{"formula": "SiF3I adsorbed on Si-terminated tetragonal WSi2(112)", "xc": "rev-vdW-DF2", "d_max(F-Si) within the adsorbate [Å]": 1.59, "Si–I bond distance in the adsorbate [Å]": 2.41}
{"formula": "SiHF₃ on Ir(211)", "xc": "rev-vdW-DF2", "d_max(F-Si) within the adsorbate [Å]": 1.59, "Si–H bond distance in the adsorbate [Å]": 1.47}